Simulation summary

## non-crystalline HfO2 carrying 6.7 fluorine atoms per nm² of surface, N atom (bonded to 2 C and Hf, and to Hf of the surface; one of 2 alike) of intact adsorbed HfCp(NMe2)3, surface concentration Γ = 0.84 nm⁻²
HSE06 ΔSCF on r2SCAN+rVV10 geometries results
remark: not checked against measurements; one small patch, and a learned potential made the glass; the surface is metastable, as it has a lower form
core-level shift of N 1s, referenced to N bonded to 2 C and Hf in isolated HfCp(NMe2)3, mean of 3 such atoms: 1.14 eV